Calculated properties

When the reaction NiCp(NO)* → Ni(cyclo[CCHCHCHCH])(NO)* + H* on Ni-terminated δ-Ni2Si(100) (axes b < a < c) precovered with 13.4 Si per nm² (1.05 nm² cell) is calculated with harmonic transition-state theory on r2SCAN+rVV10//rev-vdW-DF2 (remark: the same calculation in rev-vdW-DF2 missed its lab check on clean surfaces' barriers; an adsorbed state may be short-lived; the surface itself rearranges; may be too fast, as any rise to the separated fragments isn't counted), the log10 of the forward rate constant in s⁻¹ (200 °C) is -5.9, the log10 of the forward rate constant in s⁻¹ (300 °C) is -2.7 and the log10 of the forward rate constant in s⁻¹ (400 °C) is -0.4.
We ran harmonic transition-state theory on r2SCAN+rVV10//rev-vdW-DF2 on dissociation of adsorbed Zr(CH3)F3 into adsorbed ZrF3 and CH3 on the Al-terminated (110) surface of D0₂₃ ZrAl3 (remark: the same calculation in rev-vdW-DF2 missed its lab check on barriers) and found that its log10 of the forward rate constant in s⁻¹ (200 °C) is 1.3, its log10 of the forward rate constant in s⁻¹ (300 °C) is 3.5, its log10 of the forward rate constant in s⁻¹ (400 °C) is 5.0 and its log10 of the backward rate constant in s⁻¹ (300 °C, per site at unit coverages) is 8.2.
When the CH3CCHCCH3* → CH3CCHCCH2* + H* step on the (101) face of Al/Cu-terminated θ-CuAl2 is calculated with harmonic transition-state theory on rev-vdW-DF2 (remark: this method missed its lab check on barriers; the surface itself rearranges), the log10 of the forward rate constant in s⁻¹ (200 °C) is 3.8, the log10 of the forward rate constant in s⁻¹ (300 °C) is 5.4 and the log10 of the forward rate constant in s⁻¹ (400 °C) is 6.5.
When the reaction Mo(C6H6)2* → Mo(cyclo[CCHCHCHCHCH])(C6H6)* + H* on Si-terminated tetragonal MoSi2(112) precovered with 4.8 CH3 per nm² (1.65 nm² cell) is calculated with harmonic transition-state theory on rev-vdW-DF2 (remark: this method missed its lab check on clean surfaces' barriers; the barrier may be too high, as the path starts above the reactants' lowest state; the barrier may be too low, as DFT didn't follow the whole path; DFT didn't follow the whole path; may be too fast, as any rise to the separated fragments isn't counted), the log10 of the forward rate constant in s⁻¹ (200 °C) is -2.1, the log10 of the forward rate constant in s⁻¹ (300 °C) is 0.4, the log10 of the forward rate constant in s⁻¹ (400 °C) is 2.1 and the log10 of the reaction probability per collision from the gas (300 °C, if the layer doesn't block it) is -12.0.
We ran harmonic transition-state theory on RPBE//rev-vdW-DF2 on the decomposition step of surface-bound cyclic CCH(O)CH2CH2CCHCH2CH2 to cyclic CCH(O)CH2CH2CCHCHCH2 plus adsorbed H on Rh(100) (remark: the path may rise further; only an estimate, as no saddle converged) and found that its log10 of the forward rate constant in s⁻¹ (200 °C) is 9.8, its log10 of the forward rate constant in s⁻¹ (300 °C) is 10.3, its log10 of the forward rate constant in s⁻¹ (400 °C) is 10.7 and its log10 of the backward rate constant in s⁻¹ (300 °C, per site at unit coverages) is 5.2.
When the reaction Ir(CH2CHCH2)3* + O* → Ir(CH2CHCH2)2(CH2CCH2)* + OH* on Ir(111) precovered with 7.4 O per nm² (1.61 nm² cell) is calculated with harmonic transition-state theory on RPBE//rev-vdW-DF2 (remark: the barrier may be too low, as DFT didn't follow the whole path; may be too fast, as any rise to the separated fragments isn't counted), the log10 of the forward rate constant in s⁻¹ (200 °C, per site at unit coverages) is 2.7, the log10 of the forward rate constant in s⁻¹ (300 °C, per site at unit coverages) is 4.4 and the log10 of the forward rate constant in s⁻¹ (400 °C, per site at unit coverages) is 5.6.
When the reaction Ru(cymene)(chd)* → Ru(chd)* + cymene* on Ru(10-15) precovered with 5.9 NH per nm² (1.69 nm² cell, chd: 1,3-cyclohexadiene, cymene: p-cymene) is calculated with harmonic transition-state theory on RPBE//rev-vdW-DF2 (remark: the layer rearranges into a higher form than its reference, and a lower one may exist; an adsorbate's ring lies on the surface, and has nearly left its metal; an adsorbed state may be short-lived; the barrier may be far too high, as the path may not begin at the reactant's lowest pose; the search may have missed a lower arrangement of the layer; may be too fast, as any rise to the separated fragments isn't counted; the reactant is unbound in this method, so this means little), the log10 of the forward rate constant in s⁻¹ (200 °C) is 5.0, the log10 of the forward rate constant in s⁻¹ (300 °C) is 6.5 and the log10 of the forward rate constant in s⁻¹ (400 °C) is 7.5.
When Ni(CH2CHCH2)(CH2CHCH)* → Ni(CH2CHCH2)* + CH2CHCH* on Al-terminated NiAl(100) is calculated with harmonic transition-state theory on rev-vdW-DF2 (remark: this method missed its lab check on barriers), the log10 of the forward rate constant in s⁻¹ (200 °C) is 6.7, the log10 of the forward rate constant in s⁻¹ (300 °C) is 7.9, the log10 of the forward rate constant in s⁻¹ (400 °C) is 8.7 and the log10 of the backward rate constant in s⁻¹ (300 °C, per site at unit coverages) is 4.4.
We ran harmonic transition-state theory on RPBE//rev-vdW-DF2 on CH3CHCH2* dissociation to CH3CCH2* + H* on the HfN(100) surface exposing both Hf and N and found that its log10 of the forward rate constant in s⁻¹ (200 °C) is 2.6, its log10 of the forward rate constant in s⁻¹ (300 °C) is 4.4, its log10 of the forward rate constant in s⁻¹ (400 °C) is 5.8, its log10 of the backward rate constant in s⁻¹ (300 °C, per site at unit coverages) is 4.4 and its log10 of the reaction probability per collision from the gas (300 °C) is -10.7.
We ran harmonic transition-state theory on RPBE//rev-vdW-DF2 on Si2H6* → 2 SiH3* on Cl-precovered, Si-terminated NiSi2(111) (9.5 Cl nm⁻²) (1.15 nm² cell) (remark: the surface itself rearranges; the layer rearranges into a higher form than its reference, and a lower one may exist; no saddle, and the path may rise further; the reactant is unbound in this method, so this means little) and found that its log10 of the forward rate constant in s⁻¹ (200 °C) is -30.6, its log10 of the forward rate constant in s⁻¹ (300 °C) is -23.0 and its log10 of the forward rate constant in s⁻¹ (400 °C) is -17.6.
We ran harmonic transition-state theory on rev-vdW-DF2 on RuCl(CO)* dissociation to Ru(CO)* + Cl* on the RuAl(110) surface exposing both Al and Ru (remark: this method missed its lab check on barriers) and found that its log10 of the forward rate constant in s⁻¹ (200 °C) is 7.4, its log10 of the forward rate constant in s⁻¹ (300 °C) is 8.4, its log10 of the forward rate constant in s⁻¹ (400 °C) is 9.2 and its log10 of the backward rate constant in s⁻¹ (300 °C, per site at unit coverages) is 12.4.
When H atom transfer from adsorbed PH2 to the Si-terminated Mo5Si3(110) surface, leaving PH* is calculated with harmonic transition-state theory on rev-vdW-DF2 (remark: this method missed its lab check on barriers; the barrier may be too low, as DFT didn't follow the whole path), the log10 of the forward rate constant in s⁻¹ (200 °C) is 3.9, the log10 of the forward rate constant in s⁻¹ (300 °C) is 5.5, the log10 of the forward rate constant in s⁻¹ (400 °C) is 6.7 and the log10 of the backward rate constant in s⁻¹ (300 °C, per site at unit coverages) is 5.8.
When the dissociation of adsorbed CHCCHCHCHC into adsorbed CHCHCHC and CHC on Ni/Si-terminated NiSi(010) (lattice parameters b < a < c) is calculated with harmonic transition-state theory on optB88-vdW//rev-vdW-DF2 (remark: the same calculation in rev-vdW-DF2 missed its lab check on barriers; the surface itself rearranges; a much lower path may exist), the log10 of the forward rate constant in s⁻¹ (200 °C) is -7.0, the log10 of the forward rate constant in s⁻¹ (300 °C) is -3.4, the log10 of the forward rate constant in s⁻¹ (400 °C) is -0.9 and the log10 of the backward rate constant in s⁻¹ (300 °C, per site at unit coverages) is 1.3.
When the reaction CH3OH* → CH2OH* + H* on Mo(321) precovered with 2.7 CH2CHCH2 per nm² (1.11 nm² cell) is calculated with harmonic transition-state theory on r2SCAN+rVV10//rev-vdW-DF2 (remark: the same calculation in rev-vdW-DF2 missed its lab check on clean surfaces' barriers; the layer rearranges into a higher form than its reference, and a lower one may exist), the log10 of the forward rate constant in s⁻¹ (200 °C) is 6.0, the log10 of the forward rate constant in s⁻¹ (300 °C) is 7.2, the log10 of the forward rate constant in s⁻¹ (400 °C) is 8.0 and the log10 of the backward rate constant in s⁻¹ (300 °C, per site at unit coverages) is 0.6.
When the reaction ScCl3* + Si* → ScCl2* + SiCl* on Sc/Si-terminated ScSi(010) (axes c < a < b) is calculated with harmonic transition-state theory on RPBE//rev-vdW-DF2 (remark: close to its periodic image, so may depend on the cell's size), the log10 of the forward rate constant in s⁻¹ (200 °C, per site at unit coverages) is -15.6, the log10 of the forward rate constant in s⁻¹ (300 °C, per site at unit coverages) is -10.6 and the log10 of the forward rate constant in s⁻¹ (400 °C, per site at unit coverages) is -7.1.
We ran harmonic transition-state theory on rev-vdW-DF2 on CoCl2* ⟶ CoCl* + Cl* on a 9.0 nm⁻² Cl-precovered, Si-terminated CoSi2(111) surface (1.12 nm² cell) (remark: this method missed its lab check on clean surfaces' barriers; the surface itself rearranges; the layer rearranges into a higher form than its reference, and a lower one may exist; an adsorbed state may be short-lived; the saddle has no imaginary mode on a rigid slab; may include a further rebuilding of the surface; the saddle is mainly another motion than the bond's breaking) and found that its log10 of the forward rate constant in s⁻¹ (200 °C) is 6.0, its log10 of the forward rate constant in s⁻¹ (300 °C) is 7.1 and its log10 of the forward rate constant in s⁻¹ (400 °C) is 7.9.